Simulation summary

A neutral Sn vacancy (site 1 of 3) in Sn3Ge3Si8 (space group R3m) (relative to the pure elements, supercell of 42 atoms) was studied in r²SCAN+SOC (remark: doubtful: it includes the strain energy of another functional's geometry), where its formation energy equals 2.09 eV.
A neutral La vacancy (next to 7 Sn) in La4AlSn3 (space group Pmm2) (relative to the pure elements, supercell of 32 atoms) was studied in HSE06 hybrid DFT (remark: doubtful: it includes the strain energy of another functional's geometry), where its formation energy equals 3.08 eV.
A neutral Cu vacancy in RuCo2CuAl4 (space group R-3m) (relative to the pure elements, supercell of 32 atoms) was studied in DFT (PBEsol), where its formation energy equals 0.40 eV.
Within TM, a neutral Mg vacancy (next to 7 Ag and 7 Mg) in Mg4Ag3 (space group R-3) (28-atom simulation cell, Ag-rich chemical potentials) (remark: doubtful: it includes the strain energy of another functional's geometry) is found to have a formation energy of 0.26 eV.
A neutral Ag vacancy in Ag2CrGaO4 (space group C2/m) (32-atom cell, from the pure elements) was studied in DFT (PBEsol), where its formation energy equals 0.64 eV.
A neutral La vacancy (next to 1 Ir and 2 Pt) in La8RuIrPt2 (space group P2/m) (relative to the pure elements, supercell of 24 atoms) was studied in r2SCAN meta-GGA, where its formation energy equals 2.41 eV.
A neutral Se vacancy (site 2 of 5) in Cd2Zn3Se5 (space group R3m) (40-atom cell, from the pure elements) was studied in PBEsol+D3 (remark: doubtful: it includes the strain energy of another functional's geometry), where its formation energy equals 4.11 eV.
A neutral Se vacancy (site 1 of 2) in ordered W0.25Mo0.75Se0.5Te1.5 (space group Cm) (relative to the pure elements, supercell of 24 atoms) was studied in r²SCAN+rVV10, where its formation energy equals 3.65 eV.